Calculated properties

gallium(III) nitride, defect pair of Mn on the Ga site and interstitial Be (Mn_Ga–Be_i), charge +1, Cs symmetry, local vibrational mode: the 7th highest of 7, in a phonon gap by DFT-r2SCAN (remark: its lab check passed, but had no case like this) => Δω_harm (¹⁴N → ¹⁵N at an N site 1.73 Å from the defect Be) -6.5 1/cm